Computed values

Compound & Symmetry & Case & Theory & Remark & Net spin on all the Hf atoms [electrons] & Net spin on all the La atoms [electrons] & Net spin on all the O atoms [electrons] & Net spin on all the Ta atoms [electrons] \\
\hline
HfO2 (hafnium oxide) & Pca21, No. 29 & pair made of La incorporated on the Hf sublattice and Ta incorporated on the Hf sublattice, q = -3, S = 1/2, approximately C1 symmetry & PBEsol on HSE06 geometries & the electron may be partly the host's own & 0.23 & 0.00 & 0.30 & 0.47 \\